Simulation summary

## RhCuAl (Fmmm, #69)
SCAN results
computed Eg: 0.00 eV

## AlBN2 (Amm2, #38)
HSE06@PBE results
computed Eg: 3.54 eV